{"compound": "bare silicon (111) in the adatom and rest-atom (2×2) reconstruction", "system": "Si atom (in C3H9Si; bonded to 3 C, and to Si of the surface) of reacted SiMe3Cl (split into C3H9Si (on Si) and Cl (on Si)), coverage = 0.65/nm2", "method": "HSE06 ΔSCF on r2SCAN+rVV10 geometries", "remark": "its lab check passed, but had no case like this; the real surface's full reconstruction is left out; other products may be lower", "Si 2p3/2 BE (vs. E_vac of the adsorbate-free surface, one-point calibration to experiment) [eV]": 104.60, "EB(Si 2p3/2) − EB(substrate Si 2p3/2) [eV]": 0.50}